DFT results

freestanding (111)-oriented nonpolar Pbcn ZrO₂ thin film with a thickness of 5 cation layers, indexed with a = 5.0 Å, b = 5.6 Å, c = 5.2 Å, 2 × (O → 2 F) per 48 Å² surface cell on each side / r2SCAN on r2SCAN+rVV10 geometries (remark: not checked against measurements; the Pbcn crystal isn't quite a minimum; the bare film is only metastable) / oxygen-to-fluorine substitution energy of the bare film per O replaced by 2 F (reactant HF, byproduct H₂O, negative if favorable) -2.485 eV